We ran r2SCAN+rVV10 on a Ta atom (bonded to 5 Cl, and to 4 Al of the surface) of intact adsorbed TaCl5 on pristine Al(111) (coverage 0.91 per nm²) and found that its shortest bond length Ta-Cl is 2.37 Å, its longest bond length Ta-Cl is 2.50 Å, its shortest bond length Ta-Al (to the surface) is 2.74 Å, its longest bond length Ta-Al (to the surface) is 3.13 Å and its height above the adsorbate-free surface's top heavy atom is 2.4 Å.